Calculated properties

BaRh2Cu [No. 166] by r2SCAN meta-GGA -> maximum ρλ over the transport axes 363 ×10⁻¹⁶ Ω m²
Hf4GaC2S [No. 187] by r2SCAN meta-GGA -> maximum ρλ over the transport axes 57.5 ×10⁻¹⁶ Ω m²